{"formula": "gaseous GaHF", "case": "name: fluorohydridogallium", "xc": "ωB97M-V without VV10//ωB97X-D3(BJ)", "dipole moment [D]": 2.39}
{"formula": "a-SiO2 (4.1 OH/nm²)", "case": "bis(cyclopentadienyl)ruthenium adsorbed on a full inhibitor layer of butylphosphonic acid (bound by BuPO3H2 + OH* → PC4H10O3* + H2O; 3.4 per nm²), 1.45 nm² cell", "xc": "ωB97M-V//r²SCAN+rVV10", "remark": "not checked against measurements; one patch of a glass that a learned potential made; the slab has a lower form", "molecular adsorption energy (negative if bound) [eV]": -0.92}
{"formula": "electron-impact ion-pair formation from gas-phase GeH2(PH3) producing GeH2⁻ and PH3⁺", "xc": "r²SCAN-D4//ωB97X-D3(BJ)", "remark": "not checked against measurements", "thermochemical threshold energy at 0 K [eV]": 9.41}
{"formula": "EtOH adsorbed on bare Si(100), with buckled dimers (p(2×2))", "case": "coverage 0.85 per nm², intact", "xc": "RPA@PBEsol//r²SCAN+rVV10", "remark": "the same calculation in CCSD(T)-corrected RPA+rSE missed its lab check", "adsorption energy (negative if bound) [eV]": -1.11}
{"formula": "Cu", "sg": "Fm-3m", "case": "decohesion at a (111) layer of beryllium atoms substituting for copper, 4.52 Be per nm² or 1 per 4 primitive cells of the plane, neutral cell, cut between atomic planes 2.06 Å apart", "xc": "r²SCAN+rVV10 on r²SCAN geometries", "remark": "not checked against measurements", "relaxed work of separation (both faces together) [J/m²]": 3.77}
{"formula": "cubic diamond (C)", "case": "Sr_{C} defect, charge -1, 1 unpaired electron, no free-carrier scattering", "xc": "r²SCAN + T-matrix and Boltzmann transport", "remark": "this method missed its lab check on dopants that give free carriers; leaves out scattering by the defect's spin or reorientation; its structure depends on the supercell's size", "threshold defect concentration (lowering the lattice thermal conductivity at 300 K by 10%) [cm⁻³]": 1e+18, "threshold defect concentration (lowering the lattice thermal conductivity at 300 K by 50%) [cm⁻³]": 1.3e+19}
{"formula": "reaction Ni(tmeda)Cl* + AlH(CH3)2Cl* → Ni(tmeda)(CH3)Cl* + AlH(CH3)Cl* on Al/Ni-terminated NiAl(110)", "case": "tmeda: tetramethylethylenediamine", "xc": "optB88-vdW//rev-vdW-DF2", "remark": "the same calculation in rev-vdW-DF2 missed its lab check; only an estimate, as no saddle converged; further bonds break past the saddle", "activation barrier from the separately adsorbed reactants [eV]": 1.49}
{"formula": "gas-phase DEA channel SnF(NH2)3 + e⁻ → SnF(NH2)2⁻ + NH2", "xc": "ωB97M-V//ωB97X-D3(BJ)", "remark": "not checked against measurements", "thermochemical threshold energy at 0 K [eV]": 0.54}
{"formula": "CaF2-type CoSi2", "case": "Co-vacancy-assisted migration of Co-site Zr, path: the lowest for long-range travel", "xc": "PBEsol", "remark": "a rival form or path lies close; not checked against measurements", "migration barrier at a hydrostatic volume change of -1.5% [eV]": 2.326, "migration barrier at a hydrostatic volume change of +1.5% [eV]": 2.261, "migration barrier at -2% biaxial strain in the (001) plane in the most favourable orientation [eV]": 2.113, "migration barrier at +2% biaxial strain in the (001) plane in the most favourable orientation [eV]": 2.048, "migration barrier at -1% strain under uniaxial stress along [100] in the most favourable orientation [eV]": 2.257, "migration barrier at +1% strain under uniaxial stress along [100] in the most favourable orientation [eV]": 2.245}
{"formula": "bare W(110)", "case": "reaction [C5H4N]* + Hf(NEtMe)4 → NEtMe* + [C5H4N]Hf(NEtMe)3* (Hf(NEtMe)4 = tetrakis(ethylmethylamido)hafnium) at a full inhibitor layer of pyridine (bound by pyridine → C5H4N* + ½ H2; 4.7 per nm²), 1.48 nm² cell", "xc": "rev-vdW-DF2//r²SCAN+rVV10", "remark": "not checked against measurements; a structure isn't fully relaxed; from a constrained structure, not a true saddle", "transition-state energy (relative to the separated reactants) [eV]": 5.91, "activation barrier (from the adsorbed state) [eV]": 6.53}
{"formula": "InGaZnO4", "sg": "P2/m", "case": "Ir on Ga's site, Ga and Zn ordered in rows, charge +1, spin 1/2, about Cs symmetry, nucleus: O with 1 Ir at 1.89 Å, 2 Zn at 2.05 to 2.07 Å and 1 Ga at 2.23 Å, 1.89 Å from the atom with the most spin", "xc": "DD-PBE0 on HSE06 geometries", "isotropic ¹⁷O hyperfine coupling a [MHz]": -11.1, "axial ¹⁷O hyperfine coupling b (A∥ = a + 2b) [MHz]": -21.3, "quadrupole coupling eQVzz/h of ¹⁷O [MHz]": -8.62, "net spin on the atom (in its Voronoi cell) [electrons]": 0.113}
{"formula": "aqueous cleavage of the Si-Si bond of SiH-Si under the dimer of a nine-atom cage cut from Si(100) and capped with H (a cluster model of silicon) by HF", "case": "3 further explicit waters, etchant at 1 mol/L, direct path with no adduct", "xc": "r²SCAN-D4/SMD//B3LYP-D4", "remark": "this method missed its lab check", "Gibbs energy of the reactant complex relative to the separated reactants (25 °C) [kJ/mol]": 27.4, "Gibbs energy of the intermediate relative to the separated reactants (with the bond broken and a new group on the center, 25 °C) [kJ/mol]": 106.6, "Gibbs energy of the second transition state relative to the separated reactants (2 H transfers, 25 °C) [kJ/mol]": 106.3, "Gibbs energy of the product complex relative to the separated reactants (25 °C) [kJ/mol]": -22.5}
{"formula": "monoclinic HfO2", "case": "Ti_{Hf} defect, net spin 0 μB at charge 0 and 1 μB at charge -1", "xc": "HISS", "remark": "the host also self-traps holes; such values missed their lab check", "emission width at 0 K (hole capture at charge -1) [eV]": 0.59}
{"formula": "Be + Si system (two neutral atoms in free space)", "case": "lowest electronic state found, head-on collision, by centre-of-mass energy", "xc": "scalar-relativistic Hartree-Fock", "remark": "not checked against measurements", "distance of closest approach (at 1000 eV) [Å]": 0.2408, "distance of closest approach (at 3000 eV) [Å]": 0.1274}
{"formula": "Mo(110) surface under thermal ALD of Mo with Mo(C6H6)2, HI and H2 supplied in turn", "case": "doses: 10 Pa for 2 s then 100 Pa for 10 s then 100 Pa for 10 s, with 5 s purges", "xc": "a mean-field microkinetic model on r²SCAN+rVV10//rev-vdW-DF2 (worse than guessing on published processes)", "remark": "this model missed its lab check; the model has no sink for the precursor's carbon, so any that stays limits growth; self-limited growth, with solid Mo2C favoured", "net Mo growth per cycle (100 °C) [atoms/nm²]": 2.2}
{"formula": "C dangling bond back-bonded to three Si atoms near the Al2O3/4H-SiC(0001) interface", "case": "1.1 Å into the 4H-SiC from interface 2, the C face, (000-1), of 4H-SiC against Al2O3", "xc": "HSE06", "remark": "one site in one model; one charge is only metastable; this method failed its lab check", "transition level above valence band of 4H-SiC (+1/0) [eV]": -0.11, "transition level below conduction band of 4H-SiC (+1/0) [eV]": 3.25, "transition level above valence band of amorphous Al2O3 (+1/0) [eV]": 2.36, "transition level below conduction band of amorphous Al2O3 (+1/0) [eV]": 3.08}
{"formula": "the aqueous equilibrium [SbF(OH)2(H2O)] ⇌ [SbF(OH)3]⁻ + H⁺", "xc": "r²SCAN-D4/SMD//B3LYP-D4 with no outer waters and a literature proton hydration energy", "remark": "the same calculation in ωB97M-V/SMD missed its lab check; the method's mean absolute error on like measurements is 4.0 log units", "pKa at 25 °C": 9.6}
{"formula": "decomposition of surface-bound B2 to 2 surface-bound boron atoms on the Rh(111) facet", "xc": "harmonic transition-state theory on RPBE//rev-vdW-DF2", "log10 of the forward rate constant in s⁻¹ (200 °C)": 6.5, "log10 of the forward rate constant in s⁻¹ (300 °C)": 7.6, "log10 of the forward rate constant in s⁻¹ (400 °C)": 8.4, "log10 of the backward rate constant in s⁻¹ (300 °C, per site at unit coverages)": 7.8}
{"formula": "amorphous oxide with a metal composition of In:Ga:Zn = 1:3:2", "case": "H atom (neighbours Zn at 1.75 Å (which has 4 O); nearest O at 2.31 and 2.40 Å) with the most spin in its sphere at interstitial H (charge 0; as H on metal; nearest metals Zn at 1.7 Å, Ga at 2.8 Å, Ga at 2.8 Å, Zn at 3.0 Å and Zn at 3.1 Å)", "xc": "r2SCAN", "remark": "a learned potential made the glass; the structure isn't a minimum in HSE06; this form is never the stable one in HSE06", "net s spin on the atom (in its PAW sphere) [electrons]": 0.270}
{"formula": "a shorted capacitor of wurtzite Al0.75Sc0.25N (0001) between Ta-ended TaC(111) electrodes", "case": "8 cation planes thick, ordered alloy with zigzag chains of the rarer cation, rock-salt TaC strained to fit the film, abrupt single-domain model, at the interface that the polarization points away from", "xc": "r²SCAN+rVV10", "remark": "not checked against measurements", "areal density of contacts from the film's N to the electrode's Ta [per nm²]": 11.1, "shortest length of contacts from the film's N to the electrode's Ta [Å]": 2.09, "mean length of contacts from the film's N to the electrode's Ta [Å]": 2.11, "areal density of contacts from the film's Sc to the electrode's Ta [per nm²]": 8.4, "shortest length of contacts from the film's Sc to the electrode's Ta [Å]": 3.17, "mean length of contacts from the film's Sc to the electrode's Ta [Å]": 3.17}
{"formula": "decomposition of surface-bound SiI2N(CH3)2 to surface-bound N(CH3)2 and SiI2 on silicon-terminated tetragonal MoSi2(112)", "xc": "harmonic transition-state theory on optB88-vdW//rev-vdW-DF2", "remark": "the same calculation in rev-vdW-DF2 missed its lab check on barriers", "log10 of the forward rate constant in s⁻¹ (200 °C)": 11.5, "log10 of the forward rate constant in s⁻¹ (300 °C)": 11.8, "log10 of the forward rate constant in s⁻¹ (400 °C)": 12.0}
{"formula": "amorphous In-Ga oxide (In:Ga = 1:1)", "case": "O atom (neighbours Ga at 1.82 Å (which has 4 O), In at 2.03 Å (6 O), In at 2.16 Å (6 O)), defect-free, quenched sample 4", "xc": "HSE06 ΔSCF on r²SCAN geometries", "remark": "not checked against measurements; a learned potential made the glass", "core-level O 1s binding-energy shift (relative to its element's mean in the defect-free film) [eV]": -0.08}
{"formula": "clean (0001) surface of ruthenium", "case": "O atom (bonded to H and S) of intact adsorbed MeSO3H, coverage 0.99 per nm²", "xc": "r²SCAN ΔSCF on r²SCAN+rVV10 geometries", "remark": "not checked against measurements; at best metastable, as a reacted form is lower", "core-level O 1s binding-energy shift (relative to O bonded to H and S in gaseous MeSO3H, after adding the adsorbate-free surface's work function) [eV]": -1.62, "initial-state part of the O 1s shift (relative to O bonded to H and S in gaseous MeSO3H, after adding the adsorbate-free surface's work function) [eV]": 1.45, "final-state (screening) part of the O 1s shift (relative to O bonded to H and S in gaseous MeSO3H, after adding the adsorbate-free surface's work function) [eV]": -3.07}
{"formula": "polar orthorhombic (Pca21) HfO2 with Ce on 6.25% of the cation sites, with the dopants filling adjacent cation planes in turn, normal to the polar phase's c axis", "case": "stress-free, Hf30Ce2O64 cell", "xc": "PBEsol", "mean static permittivity (at fixed strain)": 23.7, "static permittivity along the long axis a (at fixed strain)": 21.0, "static permittivity along b (at fixed strain)": 25.8, "static permittivity along the polar axis c (at fixed strain)": 24.2}